First-principles data

Calculations on CO2Zr6 (space group P-31m) with r2SCAN meta-GGA yield a bulk modulus K of 166 GPa.

With MACE-MPA-0 (machine-learned potential), we obtain for CdSe2Te2Zn3 (space group R3m) a bulk modulus K of 46 GPa.

With DFT (PBEsol), we obtain for InScSe2 (space group P4/mmm) a bulk modulus K of 64 GPa.

Calculations on Mo2ZnC (space group R-3m) with r2SCAN meta-GGA yield a bulk modulus K of 184 GPa.

Calculations on V5Ru3 (space group P4/mmm) with PET-OMAD-S (machine-learned potential) yield a bulk modulus K of 237 GPa.

Calculations on BiLaRb2Se4 (space group P2/m) (pressure: 1 GPa) with r2SCAN meta-GGA yield a bulk modulus K of 40 GPa.

Calculations on Hf5Mo4 (space group P-3m1) with DFT (PBEsol) yield a bulk modulus K of 154 GPa.

Calculations on CoNi3 (space group I4/mmm) (fixed PtNi3 cell) with PET-OMat-S (machine-learned potential) yield a bulk modulus K of 118 GPa.

With PET-MAD-S 1.6 (machine-learned potential), we obtain for Pd7Tl (space group Fm-3m) a bulk modulus K of 152 GPa.

With r2SCAN meta-GGA, we obtain for Ni7PtSn8 (space group P-3m1) a bulk modulus K of 128 GPa.

With DFT-LDA, we obtain for BaCaF2 (space group R-3m) a bulk modulus K of 58 GPa.

Calculations on InIrRhTi (space group I-4m2) with PET-MAD-S 1.6 (machine-learned potential) yield a bulk modulus K of 198 GPa.

With PET-OMAD-S (machine-learned potential), we obtain for Zn4C (space group Pm-3m) a bulk modulus K of 95 GPa.

With r2SCAN meta-GGA, we obtain for SbU (space group P6_3/mmc) (from an initial WZ structure) (remark: doubtful) a bulk modulus K of 23 GPa. Experimentally, SbU (6-coordinated, Fm-3m) has a bulk modulus of 62 GPa.

With PET-OMat-S (machine-learned potential), we obtain for RhRuZr4 (space group P4/mmm) a bulk modulus K of 132 GPa.

With MACE-MPA-0 (machine-learned potential), we obtain for Cs2Al2Se3S (space group Pm) a bulk modulus K of 11 GPa.

Calculations on Mg3S6Te2Zn5 (space group P3m1) with r2SCAN meta-GGA yield a bulk modulus K of 61 GPa.

Calculations on Br2GeI2Rb2 (space group I4/mmm) with vdW-DF3-opt2 yield a bulk modulus K of 18 GPa.

Calculations on Cl6MgNi2 (space group C2/m) with r2SCAN+rVV10 yield a bulk modulus K of 28 GPa.

With PET-OMat-S (machine-learned potential), we obtain for ScCoAlGa (space group Cmc21) a bulk modulus K of 105 GPa.

With SevenNet-l3i5 (machine-learned potential), we obtain for NbPdNi2Si4 (space group Pm) a bulk modulus K of 154 GPa.

With r2SCAN meta-GGA, we obtain for Ag5Cu3 (space group P2/m) a bulk modulus K of 117 GPa.

With r2SCAN meta-GGA, we obtain for HfZr2In (space group P4/mmm) a bulk modulus K of 104 GPa.

Calculations on Sr2NiSeO6 (space group I4/m) with SevenNet-0+D3(BJ) (machine-learned potential) (remark: not the ground state) yield a bulk modulus K of 140 GPa.